{"formula": "Ca2MgO3 (calcium magnesium oxide)", "sg": "P-3m1", "case": "(10-11) surface, half a layer of O termination above Ca, O and Mg", "xc": "r2SCAN meta-GGA", "filled surface states above valence top [eV]": 0.23, "empty surface states below conduction bottom [eV]": 1.30, "tensile surface stress averaged over directions [N/m]": 1.0}
{"formula": "skutterudite iridium triarsenide", "case": "(110) surface, As termination above 2 As, from the bulk band edges", "xc": "r2SCAN meta-GGA", "electron affinity [eV]": 4.08}
{"formula": "rhombohedral barium titanate", "case": "titanium-site ruthenium (Ru_Ti)", "xc": "HSE06 hybrid DFT", "emission width at 300 K (electron capture at charge +1) [eV]": 0.63}
{"formula": "Sr3Ga2P4 (strontium gallium phosphide)", "sg": "C2/c", "case": "(101) surface, Ga termination above P, from the bulk band edges", "xc": "r2SCAN meta-GGA", "electron affinity [eV]": 2.24}
{"formula": "MgZn7Se8 (magnesium zinc selenide)", "sg": "F-43m", "case": "zinc-on-selenium antisite (Zn_Se), atomic position 16e: 0.63, 0.63, 0.63", "xc": "r2SCAN with HSE06 band edges", "transition level above valence band (+2/+1) [eV]": 1.33, "transition level below conduction band (+2/+1) [eV]": 1.16, "transition level above valence band (+1/0) [eV]": 1.59, "transition level below conduction band (+1/0) [eV]": 0.90, "transition level above valence band (0/-1) [eV]": 2.19, "transition level below conduction band (0/-1) [eV]": 0.30}
{"formula": "SrNiRuO6", "sg": "C2", "case": "(11-1) surface, ending in 0.5 O (out of 2 O) over 2 O and Ni, from the bulk band edges", "xc": "HSE06 hybrid DFT", "ionization potential [eV]": 6.95}
{"formula": "Zn4Se3S", "sg": "P-43m", "case": "sulfur vacancy defect (v_S)", "xc": "r2SCAN with HSE06 band edges", "remark": "further charges may be stable", "zero phonon line (electron capture at charge +1) [eV]": 1.57, "relaxation energy (electron capture at charge +1) [eV]": 1.25, "mean phonon energy (electron capture at charge +1) [meV]": 12, "lower bound on the Huang Rhys factor (electron capture at charge +1)": 107.4, "classical barrier to nonradiative capture (electron capture at charge +1) [eV]": 0.02}
{"formula": "Fe2Cl3F", "sg": "C2/m", "xc": "HSE06 hybrid DFT", "calculated layer band gap [eV]": 3.67}